DFT results

| compound | space group | case | functional | in-plane normal stress (along [001], at the highest stress, positive in tension) [GPa] | in-plane normal stress (perpendicular to [001] in the plane, at the highest stress, positive in tension) [GPa] | shortest Al-As distance (among the unstrained crystal's neighbours, at the highest stress) [Å] | longest Al-As distance (among the unstrained crystal's neighbours, at the highest stress) [Å] |
|---|---|---|---|---|---|---|---|
| AlAs (aluminium arsenide) | F-43m, no. 216 | in biaxial tension in (110), equal strains in the plane, free along its normal | r²SCAN | 14.5 | 14.0 | 2.53 | 2.91 |